Relaxed structures from a DFT study of Cu substituting for Si at the coincidence interface of Si-terminated CoSi2(111) with N-terminated WC-type TaN(0001)

They can include metastable forms and reference structures, such as a clean host or a free molecule. Learned potentials proposed many of the starting structures, and made any amorphous part.

A slab (Co35CuN48Si69Ta36), relaxed in r2SCAN with the first 45 atoms held:
189
Lattice="9.3964 3.255 0 -7.5171 6.51 0 0 0 36.38" pbc="T T F"
Ta 7.834 2.741 13.385
Ta 1.243 6.477 13.397
Ta -1.62 7.061 13.447
Ta -4.402 7.584 13.423
Ta 0.34 1.654 13.502
Ta 5.021 3.206 13.506
Ta 2.19 3.766 13.502
Ta -0.641 4.386 13.514
Ta -3.502 4.877 13.504
Ta 6.88 5.431 13.491
Ta 4.037 5.917 13.502
Ta 3.084 8.672 13.487
N -1.221 1.073 14.719
N 1.466 8.096 14.665
N -2.223 3.815 14.759
N 5.325 4.849 14.752
N -0.349 6.086 14.77
N -5.903 7.038 14.83
N 4.295 7.526 14.759
N -1.121 8.677 14.821
N 3.455 2.626 14.873
N 0.604 3.313 14.901
N 2.375 5.402 14.858
N -3.159 6.54 14.853
Si 0.085 7.573 15.648
Si -4.241 7.507 15.932
Si 1.646 4.193 16.083
Si -0.588 0.895 16.301
Si -2.207 4.074 16.448
Si 5.314 4.475 16.415
Si 3.679 7.435 16.369
Co -2.213 6.383 16.715
Co -6.064 6.495 16.767
Co 6.92 2.899 16.895
Co 3.489 3.047 16.857
Co 1.75 6.306 16.904
Co -0.223 3.015 17.001
Co 5.385 6.49 17.513
Si -0.274 5.268 17.642
Si -4.089 5.486 17.621
Si 1.522 8.485 17.634
Si -2.158 1.924 17.802
Si 5.203 1.877 17.822
Si 1.625 2.029 17.787
Si 3.479 5.184 17.825
N 1.542 0.548 6.513
N 6.242 2.172 6.504
N 3.427 2.716 6.516
N 0.609 3.262 6.521
N -2.211 3.803 6.524
N 8.124 4.349 6.513
N 5.307 4.887 6.523
N 2.492 5.427 6.514
N -0.333 5.969 6.507
N -3.156 6.51 6.512
N 4.364 7.598 6.52
N 1.545 8.142 6.5
Ta 3.112 1.078 7.578
Ta 0.295 1.626 7.587
Ta 7.812 2.709 7.564
Ta 4.995 3.249 7.584
Ta 2.177 3.792 7.588
Ta -0.644 4.336 7.591
Ta -3.465 4.875 7.592
Ta 6.874 5.423 7.594
Ta 4.058 5.961 7.593
Ta 1.237 6.503 7.567
Ta -1.587 7.045 7.571
Ta 3.113 8.674 7.578
N 1.546 0.539 9.144
N 6.243 2.166 9.133
N 3.429 2.708 9.148
N 8.127 4.347 9.144
N 2.493 5.413 9.145
N -0.334 5.957 9.137
N -3.154 6.499 9.143
N 1.551 8.132 9.128
N 0.609 3.253 9.154
N -2.212 3.794 9.157
N 5.308 4.878 9.156
N 4.368 7.585 9.152
Ta 7.815 2.714 10.536
Ta 1.236 6.502 10.54
Ta -1.587 7.046 10.549
Ta 3.113 1.078 10.553
Ta 0.297 1.63 10.57
Ta 4.996 3.251 10.568
Ta 2.177 3.79 10.571
Ta -0.647 4.336 10.576
Ta -3.468 4.873 10.576
Ta 6.873 5.427 10.578
Ta 4.056 5.958 10.578
Ta 3.114 8.673 10.558
N 1.54 0.534 12.001
N -1.255 1.105 11.991
N 6.249 2.165 11.976
N 3.439 2.707 12.006
N 0.612 3.267 12.024
N -2.214 3.808 12.03
N 5.311 4.867 12.024
N 2.49 5.401 11.996
N -0.342 5.971 11.979
N -3.158 6.495 11.992
N 4.35 7.582 12.02
N 1.55 8.13 11.952
Si -2.171 6.253 19.149
Si 3.427 3.01 19.249
Si 7.145 2.969 19.21
Si -6.001 6.288 19.15
Si 1.557 6.266 19.193
Si -0.306 3.006 19.266
Si 5.273 6.146 19.615
Co -4.087 5.131 19.863
Co 1.534 8.435 19.932
Co 1.571 1.893 20.025
Co 5.277 1.874 20.041
Co -0.329 5.186 19.956
Co 3.374 5.133 20.096
Co 7.209 5.128 20.057
Si -0.302 0.81 20.792
Si -2.181 4.092 20.786
Si 1.502 4.06 20.814
Si -4.1 7.284 20.788
Si -0.33 7.335 20.779
Si 3.383 7.356 20.786
Si 5.299 4.01 20.854
Si 1.546 1.89 22.321
Si 5.298 1.878 22.346
Si -4.094 5.143 22.258
Si -0.335 5.162 22.298
Si 1.539 8.413 22.284
Si 3.407 5.14 22.378
Si 7.176 5.139 22.361
Co -0.334 0.802 23.084
Co -2.22 4.073 23.072
Co 1.522 4.056 23.104
Co 5.292 4.051 23.129
Co -4.099 7.292 23.074
Co -0.323 7.323 23.079
Co 3.421 7.333 23.075
Si -0.357 2.974 23.841
Si 3.409 2.959 23.847
Si -5.978 6.228 23.837
Si -2.21 6.235 23.84
Si 1.546 6.233 23.849
Si 5.298 6.239 23.841
Si 7.186 2.973 23.858
Si -0.355 0.794 25.391
Si -2.218 4.055 25.387
Si 1.535 4.074 25.403
Si 5.288 4.051 25.421
Si -4.08 7.303 25.384
Si -0.334 7.315 25.387
Si 3.422 7.323 25.39
Co -0.371 2.984 26.15
Co -5.969 6.205 26.148
Co -2.203 6.219 26.145
Co 5.297 6.227 26.145
Co 3.434 2.977 26.16
Co 7.166 2.966 26.161
Co 1.547 6.243 26.152
Cu 1.528 1.885 26.908
Si 5.306 1.874 26.941
Si -4.081 5.134 26.923
Si -0.33 5.15 26.934
Si 7.164 5.135 26.932
Si 3.42 5.152 26.933
Si 1.536 8.397 26.936
Si -2.201 6.222 28.449
Si -0.355 2.977 28.467
Si 3.432 2.983 28.474
Si 7.167 2.961 28.459
Si -5.975 6.212 28.469
Si 1.541 6.243 28.453
Si 5.298 6.228 28.452
Co 1.54 1.886 29.218
Co 5.294 1.873 29.236
Co -4.081 5.144 29.215
Co -0.324 5.143 29.229
Co 7.169 5.13 29.224
Co 3.415 5.156 29.227
Co 1.535 8.407 29.231
Si -0.343 0.808 29.865
Si -2.209 4.052 29.865
Si 1.546 4.057 29.862
Si 5.286 4.052 29.874
Si -4.103 7.308 29.863
Si -0.339 7.312 29.89
Si 3.423 7.327 29.868
